First-principles data

PET-MAD-S 1.6 (machine-learned potential) run on BAl4As4Sb (No. 119) finished: G_VRH = 43.12 GPa, VRH Young's modulus = 107.6 GPa, C11 = 125.0 GPa, C12 = 31.27 GPa, C13 = 50.83 GPa, C33 = 126.8 GPa